crystal; case; functional; remark; energy gained by binding H, relative to interstitial H 5.4 Å into a-SiO2, for E_F at the Si0.75Ge0.25 valence-band edge [eV]; H binding energy (positive if bound) relative to interstitial H 5.4 Å into amorphous SiO2, Fermi level at mid-gap of Si0.75Ge0.25 [eV]; energy gained by binding H, relative to interstitial H 5.4 Å into a-SiO2, for E_F at the Si0.75Ge0.25 conduction-band edge [eV]
(V_O + H) complex near the SiO2/Si0.75Ge0.25(001) interface with Si0.75Ge0.25 coherently strained to Si; 5.6 Å from interface 1 on the amorphous SiO2 side; HSE06; "one site in one model; not checked against measurements"; 1.38; 1.38; 1.05